First-principles data

## ordered Hf₀.₇₅Ti₀.₂₅N [#221], neutral hafnium-on-titanium antisite defect, cell size N_atoms = 32
PBEsol results
density of states within about 0.4 eV of the Fermi level: 0.325 states/eV per atom

## WN [#194], neutral missing tungsten atom (site 1 of 2), cell size N_atoms = 32
PBEsol results
mean outward shift of the defect site's first shell of neighbours: 0.019 Å
largest shift of a host atom: 0.182 Å

## TiSnSe4 [P2/m], sheet, 1 layer
vdW-DF2 results
work function: 6.1 eV

## C15 Pt₂Na, neutral missing sodium atom, cell size N_atoms = 24
r²SCAN results
remark: doubtful
density of states within about 0.4 eV of the Fermi level: 0.444 states/eV per atom

## WNb [#65], (010) facet, 9.0 Å thick layer
PBE results
density of states within about 0.2 eV of the Fermi level: 0.838 states/eV per atom

## Li₃PSe₄ [#121], (100) facet, 11.9 Å thick layer
RPBE+D3 results
remark: doubtful: it includes the strain energy of another functional's geometry
surface energy: 0.5 J/m²

## ZnHgSSe [Pmm2], In substituting for Hg, 1 in 8
PBEsol results
substitution energy: -0.1 eV

## 2H-SiC [P63mc], (10-10) surface, 5.3 Å film, hydrogen-capped
PBEsol results
calculated smallest direct gap: 3.399 eV
observed: bulk SiC (3C, F-43m): smallest direct gap = 6.0 eV (298 K)

## HfVS4 [P-3m1], Nb substituting for V, 1 in 4
rev-vdW-DF2 results
substitution energy: -0.8 eV

## BiSbTe₃, substitutional silicon on the bismuth site in a sheet, 25% Si substitution
PBE results
remark: doubtful: the moment doesn't fit the electron count, so bands are partly filled on this k-mesh
net spin moment of the cell: 0.778 μB
largest spin moment on one atom: 0.098 μB

## In3Se2S, sheet
PBEsol results
lattice constant a: 3.935 Å
lattice constant b: 20.42 Å
mean distance to the nearest neighbour: 2.576 Å
height between the outermost atoms: 5.430 Å
mean distance from In to its 4 nearest neighbours: 2.638 Å

## MnZnAl4Te8 [P1], neutral Al vacancy (site 2 of 2), 28-atom cell, from the pure elements
LDA results
remark: doubtful: it includes the strain energy of another functional's geometry
formation energy: 2.6 eV

## AlInZn₃O₆ [#160], substitutional thallium on the zinc site (site 1 of 3), substitution level 1/12
MACE-MPA-0 (machine-learned potential) results
substitution energy: 2.5 eV

## HfSSe [#12], isolated sheet, layer number N = 1
rev-vdW-DF2 results
calculated band gap: 0.7 eV

## NiW₂TiGe₈ [#6]
vdW-DF results
volume: 18 Å³ per atom

## β-Y₂Si₂O₇ [#12], (110) facet, 10.8 Å thick layer
PBE0@PBE results
ionization potential: 8.0 eV